Relaxed structures from a DFT study of an N vacancy near the interface of SiO2 on GaN(1-100)

They can include metastable forms and reference structures, such as a clean host or a free molecule. Learned potentials proposed many of the starting structures, and made any amorphous part.

A periodic cell (Ga160H8N159O140Si70, charge -3), relaxed in HSE06:
537
Lattice="12.7344 10.3688 0 -12.7344 10.3688 0 -0.7418 0.9081 25.2844" pbc="T T T"
N -1.844 4.705 0.424
N -1.842 15.073 0.411
Ga -1.828 2.731 0.603
N 4.58 4.846 0.647
Ga -1.805 7.936 0.647
Ga 1.393 8.046 0.616
N -1.884 9.893 0.636
N 10.854 9.89 0.65
N -11.271 10.043 0.599
N 1.469 10.038 0.599
Ga -1.83 13.098 0.589
N 4.572 15.211 0.627
Ga 1.393 18.421 0.609
Ga 1.403 2.803 0.694
N -5.027 4.614 0.699
N 1.398 4.754 0.675
Ga -5.006 8.023 0.679
Ga 7.742 8.022 0.695
Ga 1.406 13.164 0.683
N -5.02 14.988 0.696
N 1.395 15.118 0.665
Ga -1.799 18.304 0.653
Ga -8.19 8.064 0.798
Ga 4.557 8.062 0.809
N -8.116 10.02 0.82
N 4.628 10.018 0.822
Ga -8.142 13.258 0.812
Ga 4.597 13.253 0.804
N -5.042 9.993 0.892
N 7.703 9.992 0.9
Ga -5.005 13.074 0.94
Ga 7.735 13.069 0.941
Ga -0.214 0.244 1.505
Ga -3.402 5.368 1.547
Ga -0.251 5.429 1.48
Ga -0.214 10.61 1.494
Ga -3.396 15.736 1.547
Ga -0.251 15.794 1.472
N -0.222 2.193 1.575
Ga 2.968 5.487 1.608
N -3.405 7.316 1.598
N -0.189 7.381 1.578
N -0.223 12.561 1.562
Ga 2.966 15.852 1.596
N -3.389 17.685 1.622
N -0.183 17.748 1.583
Ga -6.568 5.432 1.654
Ga 6.175 5.433 1.665
N -6.583 7.375 1.668
N 2.926 7.428 1.667
N 6.169 7.376 1.681
Ga -3.392 10.588 1.711
Ga 9.35 10.584 1.727
Ga -9.749 10.659 1.694
Ga 2.992 10.655 1.691
N -3.332 12.532 1.713
N 9.404 12.528 1.723
N -9.753 12.609 1.684
N 2.984 12.606 1.675
N 2.918 17.795 1.667
Ga -6.59 10.645 1.831
Ga 6.153 10.641 1.836
N -6.621 12.583 1.831
N 6.116 12.58 1.827
N -0.232 4.789 3.345
N -0.232 15.158 3.341
Ga -0.225 2.828 3.423
N -3.395 4.776 3.406
N 2.973 4.814 3.435
Ga -3.403 7.976 3.44
Ga -0.206 8.009 3.418
N -0.208 9.977 3.36
Ga -0.225 13.194 3.411
N -3.389 15.15 3.412
N 2.97 15.182 3.426
Ga -0.204 18.378 3.426
N -0.206 20.342 3.371
Ga -3.364 2.825 3.524
Ga 2.965 2.861 3.511
Ga -9.796 8.029 3.501
Ga -6.589 8.005 3.509
Ga 2.949 8.028 3.501
Ga 6.168 8.005 3.523
Ga 9.352 7.974 3.47
N -3.395 9.936 3.503
N 9.353 9.931 3.521
N -9.771 9.986 3.491
N 2.973 9.988 3.49
Ga -3.368 13.197 3.516
Ga 2.969 13.225 3.501
N -6.579 15.176 3.494
N 6.148 15.173 3.484
N -6.595 9.954 3.594
N 6.156 9.954 3.601
Ga -6.589 13.228 3.61
Ga 6.152 13.224 3.607
Ga -1.797 5.423 4.342
Ga 1.351 5.435 4.348
N -1.8 7.371 4.33
Ga -1.791 15.79 4.348
Ga 1.351 15.798 4.339
N -1.775 2.18 4.403
N 1.356 2.208 4.375
Ga -4.971 5.424 4.39
Ga 4.547 5.448 4.412
N -8.201 7.39 4.411
N -4.99 7.369 4.385
N 1.359 7.385 4.38
N 4.555 7.392 4.402
N 7.768 7.371 4.42
Ga -11.382 10.622 4.375
Ga -4.974 10.604 4.443
Ga -1.78 10.598 4.363
Ga 1.355 10.618 4.366
Ga 10.963 10.593 4.386
N -4.963 12.564 4.437
N -1.777 12.557 4.391
N 1.357 12.577 4.362
N 4.54 12.575 4.446
N 7.775 12.557 4.442
Ga -4.968 15.796 4.401
Ga 4.545 15.812 4.401
N -1.777 17.74 4.381
N 1.354 17.749 4.402
Ga -8.198 10.622 4.458
Ga 4.547 10.62 4.458
Ga 7.772 10.598 4.461
N -8.199 12.576 4.454
Ga -1.795 2.831 6.24
Ga 1.36 2.841 6.227
N -4.981 4.782 6.218
N -1.812 4.781 6.176
N 1.362 4.792 6.183
N 4.558 4.798 6.235
Ga -5.005 8.014 6.228
Ga -1.816 8.011 6.178
Ga 1.374 8.012 6.234
N -11.365 9.969 6.202
N -4.995 9.968 6.25
N -1.804 9.971 6.186
N 1.372 9.976 6.191
N 10.953 9.958 6.216
Ga -1.801 13.201 6.229
Ga 1.365 13.201 6.213
N -4.979 15.16 6.231
N -1.803 15.158 6.19
N 1.364 15.159 6.179
N 4.558 15.162 6.226
Ga -1.78 18.375 6.238
Ga 1.37 18.384 6.247
Ga -8.196 8.018 6.263
Ga 4.564 8.019 6.256
Ga 7.759 8.01 6.274
N -8.194 9.968 6.261
N 4.56 9.972 6.26
N 7.764 9.961 6.274
Ga -8.188 13.218 6.282
Ga -4.978 13.207 6.273
Ga 4.557 13.207 6.274
Ga 7.769 13.199 6.278
N -0.218 2.182 7.142
Ga -0.23 5.432 7.14
N -3.41 7.373 7.081
N -0.241 7.375 7.066
N 2.981 7.388 7.138
Ga -3.387 10.612 7.137
Ga -0.217 10.606 7.126
N -9.787 12.562 7.141
N -0.219 12.565 7.123
N 2.954 12.562 7.127
Ga -0.218 15.789 7.143
Ga 2.952 15.793 7.137
Ga -3.382 5.424 7.153
Ga 2.945 5.441 7.156
N -6.6 7.377 7.151
N 6.156 7.383 7.177
Ga -9.788 10.612 7.163
Ga -6.592 10.612 7.162
Ga 2.955 10.601 7.158
Ga 6.154 10.601 7.178
Ga 9.368 10.602 7.166
N -6.579 12.57 7.162
N -3.386 12.57 7.164
N 6.165 12.561 7.159
N 9.358 12.555 7.177
Ga -6.58 15.801 7.171
Ga -3.383 15.789 7.162
Ga 6.164 15.793 7.152
N -3.366 17.741 7.157
N -0.197 17.741 7.187
N 2.949 17.746 7.186
Ga -0.203 20.971 7.157
Ga -3.406 8.02 8.926
Ga -0.244 8.006 8.927
N -3.412 9.983 8.947
N -0.231 9.973 8.929
Ga -0.225 2.839 8.983
N -3.39 4.775 8.98
N -0.248 4.773 8.954
N 2.948 4.788 8.969
Ga -6.601 8.015 9.005
Ga 2.962 8.013 9.03
Ga 6.134 8.007 9.047
N -9.773 9.956 8.975
N -6.6 9.966 8.972
N 2.975 9.969 8.967
N 6.159 9.961 8.99
N 9.368 9.964 8.987
Ga -9.784 13.215 8.979
Ga -6.585 13.222 9.005
Ga -3.403 13.203 9.02
Ga -0.225 13.192 8.965
Ga 2.968 13.184 8.966
Ga 6.171 13.197 9
Ga 9.354 13.204 9.031
N 2.961 15.148 8.956
N -6.577 15.172 8.999
N -3.392 15.154 8.994
N -0.22 15.152 8.973
N 6.17 15.152 8.979
Ga -3.359 18.376 9.002
N -0.195 20.316 8.974
Ga -0.17 18.369 9.05
Ga 2.958 18.382 9.053
N 1.341 7.369 9.725
N 1.365 2.158 9.847
N -4.989 7.359 9.837
N -1.856 7.361 9.769
N 1.368 12.538 9.821
N -1.795 2.196 9.944
Ga -4.959 5.406 9.93
Ga 1.329 5.466 9.921
Ga 4.526 5.455 9.922
N 7.776 7.361 9.883
Ga -11.346 10.579 9.927
Ga -8.188 10.603 9.907
Ga -5.003 10.626 9.871
Ga -1.804 10.605 9.873
Ga 1.364 10.552 9.897
Ga 4.552 10.559 9.935
Ga 7.751 10.614 9.887
Ga 10.966 10.612 9.905
N 4.573 12.534 9.861
N -8.178 12.557 9.87
N -5.005 12.585 9.946
N -1.806 12.577 9.907
N 7.748 12.571 9.948
Ga 1.375 15.787 9.905
Ga 4.562 15.79 9.873
N -1.766 17.71 9.933
Ga -1.8 5.436 9.96
N -8.189 7.375 9.969
N 4.551 7.405 10.022
Ga -4.981 15.774 9.954
Ga -1.804 15.752 9.951
N 1.41 17.737 10.06
Ga 1.35 2.911 11.633
Ga -4.907 8.03 11.634
Ga 1.378 13.148 11.629
N 1.27 4.824 11.719
N 4.521 4.838 11.71
Ga -1.565 7.972 11.661
Ga 7.818 8.026 11.686
N -11.317 9.897 11.732
N -8.202 9.949 11.712
N 1.39 9.919 11.672
N 10.988 9.921 11.697
N -5.024 9.979 11.663
N -1.837 9.992 11.658
N 7.765 9.976 11.683
Ga 4.564 13.174 11.671
Ga -8.218 13.277 11.672
N 1.372 15.139 11.701
N 4.573 15.143 11.668
Ga -1.748 2.906 11.795
N -4.938 4.778 11.783
N -1.806 4.834 11.815
Ga 1.104 7.838 11.78
Ga -8.139 8.018 11.835
N 4.572 9.939 11.754
Ga -5.037 13.213 11.82
Ga -1.786 13.153 11.774
Ga 7.741 13.208 11.814
N -1.823 15.123 11.796
N -4.962 15.152 11.805
Ga -1.726 18.348 11.753
Ga 4.6 7.997 11.987
Ga 1.449 18.354 11.996
N 2.964 12.538 12.508
N -9.803 12.596 12.502
N -0.16 2.085 12.598
N -6.466 7.331 12.581
N -3.357 7.437 12.611
Ga -0.207 10.338 12.639
Ga -6.606 10.556 12.647
Ga -3.403 10.564 12.573
Ga 9.378 10.593 12.567
N -0.163 12.419 12.602
N -3.416 12.512 12.635
N 9.369 12.522 12.626
Ga 2.993 15.727 12.643
Ga 6.165 15.741 12.635
N -3.333 17.779 12.648
Ga 2.811 5.666 12.719
N 6.367 7.341 12.715
Ga 2.922 10.491 12.699
Ga 6.164 10.527 12.688
Ga -9.767 10.633 12.704
N -6.663 12.519 12.723
N 6.122 12.503 12.732
Ga -0.198 15.67 12.732
Ga -6.636 15.78 12.679
Ga -0.169 20.884 12.664
Ga -3.351 5.475 12.797
Ga -3.392 15.794 12.799
N -0.184 17.633 12.878
Ga -0.21 5.603 12.999
N 3.127 17.694 13.099
N 3.61 7.268 13.436
H -3.382 12.788 13.615
H 9.387 12.789 13.61
O -0.192 9.086 14.021
O 2.756 4.485 14.108
Si 2.906 13.171 14.137
Si -9.881 13.286 14.125
O 2.871 14.761 14.14
Si 0.033 2.678 14.233
Si -6.331 7.973 14.219
Si -3.455 8.159 14.228
O -6.645 9.537 14.164
O 6.256 9.559 14.23
O -3.488 9.758 14.179
O 9.356 9.787 14.169
H 2.872 10.226 14.202
H -9.816 10.251 14.176
Si 0.053 13.043 14.21
O -0.196 14.623 14.228
O -6.714 14.783 14.2
O 5.968 14.784 14.17
Si -3.368 18.564 14.241
O -0.099 19.92 14.225
O -0.315 4.21 14.267
Si -7.001 13.225 14.322
Si 5.77 13.211 14.324
Si 6.546 7.987 14.361
Si -0.608 7.584 14.509
Si -0.474 18.395 14.476
O -3.413 5.023 14.589
O -3.296 15.393 14.586
O 1.517 2.265 14.773
O -4.883 7.628 14.85
O 1.524 12.612 14.774
O 4.294 12.701 14.811
O -8.498 12.8 14.801
O -7.481 7.079 14.929
Si 3.672 17.808 14.865
O -2.003 18.089 14.933
O -2.183 7.633 15.039
O 8.029 7.659 14.951
O -1.015 1.763 15.073
Si 3.976 7.397 15.081
O -1.039 12.202 15.062
O 5.58 7.145 15.326
O -6.125 12.514 15.456
O 6.694 12.588 15.463
O -9.045 8.868 15.682
O 0.272 17.704 15.731
O 3.858 8.879 15.824
O 2.93 16.758 15.847
O 0.126 7.198 15.909
O 3.15 6.376 16.044
Si -3.393 15.057 16.146
Si -3.402 4.689 16.151
O -2.466 3.405 16.441
O -2.363 13.874 16.539
O -4.842 14.478 16.535
Si -1.402 2.236 16.552
Si -1.364 12.643 16.572
O -4.86 4.195 16.66
Si -5.499 13.056 16.828
Si 7.248 13.109 16.878
O -4.52 11.832 17.154
O 8.208 11.877 17.221
O -0.085 2.782 17.303
O -2.969 5.78 17.276
Si -8.816 9.123 17.275
O 0.013 13.106 17.268
O -3.128 16.2 17.262
Si 0.149 17.901 17.343
Si 3.988 9.166 17.399
O -1.964 11.399 17.404
O 10.751 11.355 17.4
Si 0.171 7.521 17.471
Si 2.836 16.741 17.469
Si 2.926 6.427 17.637
O 0.478 9.11 17.613
O -9.911 10.259 17.644
O 0.431 19.477 17.57
O 2.864 10.296 17.73
O 1.293 16.912 17.925
O 1.368 6.582 18.048
O -9.075 7.675 17.973
O -7.429 9.598 17.996
O 5.358 9.664 18.13
O -6.459 13.305 18.093
O 6.239 13.283 18.116
O -1.209 17.589 18.141
O 3.706 7.752 18.159
Si -3.38 11.433 18.177
Si 9.366 11.477 18.219
O 3.454 15.426 18.177
O -1.157 7.248 18.345
O 3.549 5.127 18.373
Si -11.279 9.968 18.452
Si 1.485 9.977 18.507
Si -2.545 6.493 18.649
Si -2.598 16.906 18.6
Si 0.437 2.507 18.795
O -3.687 10.003 18.783
Si 0.427 12.866 18.803
O 9.01 10.095 18.899
O 1.705 3.42 19.029
O -11.93 11.322 18.984
O 0.814 11.33 19.039
O -3.745 7.477 19.119
O 1.635 13.832 19.132
O -3.739 17.933 19.103
O -3.326 12.583 19.32
O 9.512 12.664 19.314
Si 3.124 3.986 19.431
Si 3.101 14.372 19.363
O -8.559 13.142 19.511
O 4.124 13.139 19.458
Si -7.072 9.815 19.586
Si -6.971 12.897 19.555
Si 5.713 12.903 19.579
Si 5.668 9.836 19.722
O 1.851 19.398 19.684
Si -4.145 8.867 19.81
O 1.857 9.055 19.756
O -6.652 11.351 19.845
O -0.786 13.293 19.765
O -0.68 2.922 19.872
Si 8.589 8.909 19.877
O -2.31 15.995 19.936
O -2.292 5.56 19.976
O -5.763 8.94 20.018
O 6.038 11.386 19.987
O 6.985 8.971 20.151
Si -2.148 12.757 20.416
Si -2.08 2.396 20.454
O -8.387 9.534 20.516
O 4.358 9.493 20.637
Si -9.8 8.783 20.829
O -6.289 13.746 20.765
O 6.367 13.801 20.765
O 3.127 15.05 20.821
O 3.039 4.594 20.924
Si 2.933 8.739 20.889
O 3.298 17.602 20.919
O 3.264 7.176 20.953
O -1.846 11.283 20.969
O 10.895 11.265 20.967
O -4.59 15.716 21.147
O -4.564 5.303 21.19
O 5.419 5.736 21.236
O -3.29 9.082 21.189
O 9.473 9.057 21.243
O 5.479 16.207 21.231
Si -2.988 15.458 21.311
Si -2.964 5.049 21.356
O -2.622 3.472 21.524
O -2.665 13.874 21.457
Si -6.049 15.137 21.547
Si 3.88 16.262 21.53
Si 3.825 5.827 21.571
Si 6.683 15.163 21.558
O -0.667 8.988 21.785
Si -2.016 9.905 21.787
O -0.641 19.361 21.787
Si -1.993 20.272 21.811
O -10.64 9.177 22.143
O 2.077 9.111 22.202
O -2.387 5.74 22.737
O -2.408 16.125 22.706
Si 0.587 9.278 22.806
Si 0.616 19.675 22.793
O -12.405 10.889 23.114
O 0.324 10.866 23.124
O 3.489 16.169 23.109
O 3.463 5.774 23.157
O -6.009 15.054 23.171
O 6.676 15.057 23.18
O -2.219 10.416 23.302
O 10.543 10.424 23.322
O 8.222 11.045 23.827
O -4.526 11.056 23.82
O -10.104 11.285 23.846
O 2.638 11.276 23.845
O -4.467 6.6 23.948
O -7.311 11.091 23.882
O 5.437 11.085 23.889
O -4.465 16.993 23.953
Si -2.863 6.458 24.117
O -7.105 6.832 24.137
O 5.628 6.813 24.119
Si -2.861 16.834 24.104
O 0.532 8.424 24.17
O 0.579 18.816 24.153
Si -5.841 5.861 24.261
Si -2.99 11.403 24.28
Si 9.753 11.403 24.295
Si -11.637 11.673 24.268
Si 1.103 11.658 24.265
Si -5.831 16.231 24.254
O -2.638 2.596 24.376
O 0.783 2.863 24.372
Si 4.042 6.623 24.388
O -2.305 7.919 24.368
H -5.713 8.754 24.445
O -2.642 12.965 24.358
O 0.789 13.219 24.363
Si 4.04 16.997 24.371
O -2.285 18.287 24.372
O -9.258 8.104 24.517
O 3.492 8.104 24.527
H 7.035 8.739 24.464
Si -5.877 11.548 24.541
Si 6.871 11.543 24.546
Si -8.704 11.687 24.504
Si 4.039 11.679 24.503
O 4.086 13.271 24.546
O -8.656 13.279 24.552
O -5.786 13.118 24.66
O 6.97 13.114 24.66
H 0.688 6.001 24.996
H 0.686 16.365 24.987
